{"formula": "SiMe3(NMe2) adsorbed on bare CoSi2(111), ending in a Si-Co-Si trilayer", "case": "undissociated, 0.91 molecules/nm²", "xc": "r2SCAN+rVV10", "q_ads (Bader, net) [e]": -0.04, "adsorbate-induced work-function shift, Δφ [eV]": -1.56}